Within GGA-PBEsol, Mg2SeTe [#166] is found to have a harmonic mean of the directional hole effective masses of 0.298 mₑ, a shear modulus (VRH average) of 37.25 GPa, a polycrystalline Young's modulus (Hill) of 91.56 GPa, an elastic stiffness constant C11 of 105.1 GPa and an elastic stiffness constant C12 of 31.23 GPa.